At the TASK on r²SCAN geometries level, zinc-blende SiC (3C, F-43m) with 3.12% Be substitution on the C sublattice (1.5×10²¹ dopants/cm³) (ordered doping, neutral -42m-symmetry centers, lattice parameters constrained to undoped r2SCAN values, excluding spin-orbit coupling) (remark: not checked against measurements; another form is close in energy, and other methods may prefer it; the valence band edge is ill-defined) shows a calculated second-lowest minority-spin in-gap impurity band, mean energy above the VBM of 1.74 eV, a calculated band bottom of the second-lowest minority spin impurity band in the band gap above the valence band maximum of 1.43 eV, a calculated top of the second-lowest minority-spin impurity band in the gap above the valence band edge of 2.01 eV, a filling of the second-lowest minority-spin impurity band in the gap of 0.0 %, a Be-projected weight of the second-lowest minority-spin IB in the gap of 24 % and a contribution of the neighbors of Be to the second-lowest minority-spin impurity band in the gap of 34 %.